Simulation summary

SOGGA predicts that the (001) facet of GaBiSe3 (space group P21/m) (20.0 Å thick layer) has a computed E_g^dir of 0.471 eV.
HISS predicts that the (101) facet of CuScOS (space group P4/nmm) (6.6 Å thick layer) has a computed E_g^dir of 3.324 eV.
HSE06 predicts that the (100) facet of SrSiAs2O8 (space group C2/m) (3.9 Å thick layer) has a computed E_g^dir of 1.107 eV.
HISS gives Pb3S2Te (space group C2/c) a computed E_g^dir of 1.159 eV.
HISS gives the (10-11) surface of BaCa2P2 (space group P-3m1) (14.5 Å film) a computed E_g^dir of 2.544 eV.
mBEEF predicts that the (110) facet of Ge5Si (space group C2/m) (H-terminated 7.6 Å slab) has a computed E_g^dir of 2.244 eV.
HSE06 gives the (001) surface of In2SnO5 (space group Cmcm) (10.5 Å film) a computed E_g^dir of 3.083 eV.
HSE12 predicts that the (010) facet of Pb2CaTe3 (space group Immm) (16.0 Å thick layer) has a computed E_g^dir of 2.065 eV.
PBEsol gives IrNaRb2Cl6 (space group P-3m1) a computed E_g^dir of 2.061 eV.
HISS+SOC predicts that the (11-20) facet of Al2Ga2P3As (space group P3m1) (7.8 Å thick layer) has a computed E_g^dir of 2.774 eV.
HSE06 predicts that the (010) surface of Pb4SnS4Se (space group Imm2) (8.9 Å film) has a computed E_g^dir of 1.208 eV.
HSE06 gives a two-dimensional crystal of Si2Se (space group Cmcm) (layer count 1) a computed E_g^dir of 0.768 eV.
HSE06 gives the (11-20) facet of GaPdO2 (space group R-3m) (5.9 Å thick layer) a computed E_g^dir of 0.718 eV.
HSE06 gives a (100) film of Cd2HgTe3 (about 14 Å thick ({11-20} on the underlying hexagonal axes)) a computed E_g^dir of 1.770 eV.
HSE06 gives PbMg2S3 (space group P-3m1) a computed E_g^dir of 2.583 eV and a harmonic average of the effective mass of holes over crystal directions of 0.401 m_0.
PBEsol predicts that the (110) facet of In5S7 (space group C2/m) (7.2 Å thick layer) has a computed E_g^dir of 0.285 eV.
HISS+SOC predicts that the (11-20) facet of iridium trifluoride (space group R-3c) (9.9 Å thick layer) has a computed E_g^dir of 3.317 eV.
HISS predicts that a (010) surface slab of Al5P3As2 (t_film ≈ 8 Å, surface ∥ parent {110}_cubic) has a computed E_g^dir of 2.420 eV.
HSE06 gives Zn2Hg2MgTe5 (space group I-4m2) a computed E_g^dir of 1.118 eV.
HSE06 predicts that the (110) facet of Na5BrI4 (space group I4/mmm) (12.7 Å thick layer) has a computed E_g^dir of 4.775 eV.
GW (G0W0 from r2SCAN) gives KNa2P (space group Pmmn) a computed E_g^dir of 0.982 eV.
HSE06 predicts that the (11-20) facet of Si5C3 (space group P3m1) (4.8 Å thick layer) (remark: doubtful) has a computed E_g^dir of 0.324 eV.
HSE06 predicts that the (110) facet of CoCs3H6 (space group Fm-3m) (6.2 Å thick layer) has a computed E_g^dir of 2.551 eV.
HSE06 predicts that the (11-20) surface of CsSnSbBr6 (space group P312) (3.7 Å film) has a computed E_g^dir of 2.973 eV.